## IrInO4 (P2/c), neutral In on the Ir site (In_Ir), 24-atom simulation cell, with respect to the elemental phases
hybrid DFT (HSE06) results
remark: doubtful: it includes the strain energy of another functional's geometry
E_f: -1.0 eV

## KNaLi2S2 (P4mm), neutral vacant Li site (Va_Li), 24-atom simulation cell, with respect to the elemental phases
AM05 results
remark: doubtful: it includes the strain energy of another functional's geometry
E_f: 3.2 eV

## BaCaGa2Si2 (P63/mmc), neutral vacant Si site (Va_Si), 36-atom simulation cell, with respect to the elemental phases
DFT (PBEsol) results
E_f: 1.6 eV

## LaSnSe (P4/nmm), neutral Se on the Sn site (Se_Sn), 24-atom simulation cell, with respect to the elemental phases
PET-MAD-S 1.6 (machine-learned potential) results
E_f: -1.3 eV

## Ti4AlSiN2 (P-6m2), neutral N-on-Si antisite, 32-atom cell, from the pure elements
r2SCAN+D3(BJ)-ATM results
E_f: 1.0 eV

## Cu8In3Sn (P3m1), neutral vacant Cu site (Va_Cu) (site 3 of 4), 36-atom simulation cell, with respect to the elemental phases
DFT (PBEsol) results
E_f: 0.8 eV

## In3GaSe2S2 (Cm), neutral native S interstitial (S_i), 24-atom simulation cell, with respect to the elemental phases
SevenNet-l3i5+D3(BJ) (machine-learned potential) results
E_f: 0.8 eV

## In3Ga3AlAs7 (P1), neutral Al on the As site (Al_As) (site 5 of 7), 28-atom simulation cell, with respect to the elemental phases
MACE-MPA-0 (machine-learned potential) results
E_f: 1.6 eV

## Ca2Ag4ZnGa3 (P-4m2), neutral vacant Ag site (Va_Ag) (site 3 of 3), 30-atom simulation cell, with respect to the elemental phases
DFT (r2SCAN) results
E_f: 0.5 eV

## InAl2N3 (Imm2), neutral vacant N site (Va_N) (next to 2 Al), 54-atom simulation cell, with respect to the elemental phases
r2SCAN+D4 results
E_f: 3.6 eV

## TiMo4S8Se2, neutral Se on the Mo site (Se_Mo) (site 3 of 4) in a sheet, 30-atom simulation cell, with respect to the elemental phases
DFT (PBEsol) results
E_f: 5.9 eV

## Ni2GaGeO6 (R3), neutral vacant Ni site (Va_Ni) (site 1 of 2), 40-atom simulation cell, with respect to the elemental phases
hybrid DFT (HSE06) results
remark: doubtful: it includes the strain energy of another functional's geometry
E_f: 4.6 eV

## Co2AuSe4 (I41/amd), neutral vacant Au site (Va_Au), 28-atom simulation cell, with respect to the elemental phases
DFT (r2SCAN) results
E_f: 0.4 eV

## Ba2TaRuO6 (P4/mmm), neutral interstitial H atom (H_i), 30-atom simulation cell, with respect to the elemental phases
DFT (r2SCAN) results
E_f: 0.7 eV

## Pt2Cu (P3m1), neutral Cu vacancy (next to 5 Cu and 7 Pt), 36-atom cell, Pt-rich
hybrid DFT (HSE06) results
remark: doubtful: it includes the strain energy of another functional's geometry
E_f: 0.8 eV

## Ni3InSnS2 (R-3m), neutral Sn on the In site (Sn_In), 28-atom simulation cell, with respect to the elemental phases
DFT (r2SCAN) results
E_f: 0.5 eV

## Y2RhGa6 (P-3), neutral Rh-on-Ga antisite, 27-atom cell, from the pure elements
hybrid DFT (HSE06) results
remark: doubtful: it includes the strain energy of another functional's geometry
E_f: -0.9 eV

## ordered Rb0.5K2.5As (P3m1), neutral interstitial Cu atom (Cu_i), 24-atom simulation cell, with respect to the elemental phases
DFT (r2SCAN) results
E_f: 1.6 eV

## In5Ga2Sn4 (C2/m), neutral In vacancy (9-fold site), 33-atom cell, from the pure elements
DFT (r2SCAN) results
remark: doubtful
E_f: 0.4 eV

## TiCu9In2 (C2/m), neutral Cu-on-In antisite, 36-atom cell, from the pure elements
PET-MAD-S 1.6 (machine-learned potential) results
E_f: 0.4 eV

## Ga3Al4P2As5 (R3m), neutral As on the Ga site (As_Ga) (site 3 of 3), 56-atom simulation cell, with respect to the elemental phases
MACE-MPA-0 (machine-learned potential) results
E_f: 1.6 eV

## Ta3Nb2Mo2P7 (P3m1), neutral vacant Mo site (Va_Mo) (site 1 of 2), 42-atom simulation cell, with respect to the elemental phases
hybrid DFT (HSE06) results
remark: doubtful: it includes the strain energy of another functional's geometry
E_f: 3.5 eV

## Nb10Si6C (P-31m), neutral vacant Si site (Va_Si), 34-atom simulation cell, with respect to the elemental phases
DFT (PBEsol) results
E_f: 3.7 eV

## ordered Ga0.25Al0.75N (P-1), neutral vacant Al site (Va_Al) (site 2 of 3), 32-atom simulation cell, with respect to the elemental phases
DFT (LDA) results
remark: doubtful: it includes the strain energy of another functional's geometry
E_f: 8.1 eV